## P (elemental phosphorus) (Pa-3), at 1.5 GPa
PBEsol+D3(BJ) results
remark: doubtful
mean density of states in a window of roughly ±0.4 eV centred on EF: 0.347 states/eV per atom

## ScICl (P1), +1.5% biaxial strain in the (001) plane, other dimensions held
SG4 results
remark: doubtful: the average over energy may be far from the value at the Fermi level itself, and can even change the other way
mean density of states in a window of roughly ±0.4 eV centred on EF: 0.690 states/eV per atom

## Sc8C2N2Se3S (C2/m), -4.5% biaxial strain in the (001) plane
WC results
mean density of states in a window of roughly ±0.4 eV centred on EF: 0.262 states/eV per atom

## Ga4Ni3CoIr4Fe2Zr2 (Fmm2)
DFT (PBEsol) results
mean density of states in a window of roughly ±0.4 eV centred on EF: 0.624 states/eV per atom
spin polarization near EF: -39.54 %
maximum local spin moment: 2.504 μB

## Y9In3O2 (P-3m1), +3.6% shear strain between [11-20] and [1-100]
r2SCAN meta-GGA results
mean density of states in a window of roughly ±0.4 eV centred on EF: 0.791 states/eV per atom
ΔE vs. the undeformed cell: 3.980 meV atom⁻¹
shearing stress: 1.502 GPa

## Cu4Zr6ScY (I4mm)
r2SCAN+SOC results
mean density of states in a window of roughly ±0.4 eV centred on EF: 0.882 states/eV per atom

## Pt2Ni3TiAl6 (Amm2), +1.5% uniaxial strain along [100]
rMS-RPBEl results
remark: doubtful: the average over energy may be far from the value at the Fermi level itself, and can even change the other way
mean density of states in a window of roughly ±0.4 eV centred on EF: 0.452 states/eV per atom

## MoVTi2Te8 (Pmm2)
DFT-LDA results
mean density of states in a window of roughly ±0.4 eV centred on EF: 0.664 states/eV per atom
maximum local spin moment: 0.001 μB

## 9R-barium ruthenium trioxide
DFT-LDA results
mean density of states in a window of roughly ±0.4 eV centred on EF: 0.604 states/eV per atom

## Sn2InAu8 (C2/m)
HISS results
mean density of states in a window of roughly ±0.4 eV centred on EF: 0.255 states/eV per atom

## Ni3ZrGe2 (P6_3/mmc)
DFT-LDA results
mean density of states in a window of roughly ±0.4 eV centred on EF: 0.636 states/eV per atom

## PtWGe (Pnma)
r2SCAN+SOC results
remark: doubtful: the cell's symmetry or starting geometry may have kept it from a lower structure
mean density of states in a window of roughly ±0.4 eV centred on EF: 0.558 states/eV per atom